Calculated properties

GaB5N5P in Cm by PET-MAD-S 1.6+D3(BJ) (machine-learned potential) (remark: without LO-TO splitting) => highest Γ-point phonon frequency 1414 cm^-1